| Crystal | Space group | Method | Surface energy [J/m²] |
|---|---|---|---|
| tetragonal LaB2C2(101) | P4/mbm | r2SCAN | 1.70 |